First-principles data

Calculations on C2/m NbAs2(001) on P63mc GaN(10-10) with r2SCAN+rVV10 yield a shortest distance across of 2.09 Å and an interface dipole of -0.511 eV. With r2SCAN+rVV10, we obtain for Fm-3m Pt(110) on P-3m1 Mg3Sb2(10-11) a shortest distance across of 2.51 Å and an interface dipole of 2.03 eV. With r2SCAN+rVV10, we obtain for nickel nitride (10-11) [P6<sub>3</sub>22]/tin dioxide (101) [P4<sub>2</sub>/mnm] a shortest distance across of 1.81 Å and an interface dipole of -1.40 eV. Calculations on silver(111) [Fm-3m]/gallium fluoride (01-12) [R-3c], fit 4 with r2SCAN+rVV10 yield a shortest distance across of 2.46 Å and an interface dipole of -1.58 eV. With r2SCAN+rVV10, we obtain for Pd<sub>4</sub>Se(001) [P-42<sub>1</sub>c]/beryllium sulfide (100) [F-43m] a shortest distance across of 2.27 Å and an interface dipole of -0.442 eV. Calculations on tetrairon nitride (110) [Pm-3m]/CdZnTe<sub>2</sub>(100) [P-4m2] [zincblende (110)] with r2SCAN+rVV10 yield a shortest distance across of 2.59 Å and an interface dipole of -0.413 eV. With r2SCAN+rVV10, we obtain for YZn(110) [Pm-3m]/strontium fluoride (111) [Fm-3m] a shortest distance across of 2.23 Å and an interface dipole of 1.22 eV. With r2SCAN+rVV10, we obtain for cobalt aluminate (111) [Fd-3m]/molybdenum diselenide (0001) [P6<sub>3</sub>/mmc] a shortest distance across of 2.71 Å and an interface dipole of 0.407 eV. With r2SCAN+rVV10, we obtain for Pm-3n V3Si(110) on F-43m GaAs(110) a shortest distance across of 2.35 Å and an interface dipole of -0.747 eV. Calculations on gold(111) [Fm-3m]/zinc selenide (111)A [F-43m], fit 3 with r2SCAN+rVV10 yield a shortest distance across of 2.57 Å and an interface dipole of -0.213 eV. With r2SCAN+rVV10, we obtain for silver(110) [Fm-3m]/lanthanum indate (100) [Pnma] a shortest distance across of 2.21 Å and an interface dipole of 0.0606 eV. With r2SCAN+rVV10, we obtain for rubidium chloride (110) [Fm-3m]/iridium triantimonide (110) [Im-3] a shortest distance across of 2.55 Å.